Calculated properties

Compound	Symmetry	Theory	low-frequency dielectric constant
orthorhombic Na2Ge2S5	#63	r²SCAN	9.9
triclinic C4H9NaO7	#2	r²SCAN and r²SCAN+rVV10	4.1
NiAs2O6	P-31m	r²SCAN+U and HSE06	9.7
monoclinic IrZnBaO5	#15	r²SCAN and HSE06	22.5
trigonal RuFeSrO6	#149	r²SCAN+U and HSE06	18.3
monoclinic Y5La11O24	#5	r²SCAN	16.1
hexagonal V3Sr5O13	#176	r²SCAN and HSE06	9.8
orthorhombic Fe2Cs3S4	#62	r²SCAN+rVV10 and HSE06	9.1